Computed values

## H/Si(100)-(2×1) (1 H per dimer atom, then H → F at 6.8 nm⁻²), recoil ejection of F from the surface, F recoil perpendicular to and away from the surface, outermost site, 1 F–Si surface bond, cell area 1.18 nm², 0 K
r2SCAN molecular dynamics results
remark: not checked against measurements
outward E_kin of F after escape (estimate for 6.914 eV recoil): 0.19 eV
outward E_kin of F after escape (estimate for 8.307 eV recoil): 1.87 eV